Calculated properties

Calculations on TiSi2-type titanium digermanide (upper face (010), I along [100], single grain, diffuse surfaces (p = 0), lattice axes ordered a < b < c) with r2SCAN + a Boltzmann size-effect model (remark: not checked against measurements; its bulk resistivity comes from a calculation that missed its lab check) yield a thin-film resistivity at 295 K and 5 nm thickness of 24.3 μΩ cm, a thin-film resistivity at 295 K and 10 nm thickness of 18.7 μΩ cm and a thin-film resistivity at 295 K and 20 nm thickness of 15.7 μΩ cm.
Calculations on the reaction O(surface) + 2 HF(g) → 2 F(surface) + H2O(g) on MgO(111) pre-fluorinated to 13.1 bridging F/nm², with 6.6 O/nm² subsequently replaced at 2 F per O (lateral cell area of 0.92 nm²) with r2SCAN+rVV10 (remark: not checked against measurements; a rebuilt layer, which a real surface needn't reach) yield a mean differential reaction energy over the range from zero to this coverage of -1.71 eV and an average reaction energy from 4.4 per nm² to this coverage of -1.97 eV.